We ran r²SCAN on a pair of substitutional copper (replacing iridium) and interstitial carbon atoms in Ir (space group Fm-3m, #225) (108-site supercell, pair separation 2.04 Å, 4 common host neighbors, C coordinated by 5 Ir) and found that its minimum C-Ir distance is 2.02 Å.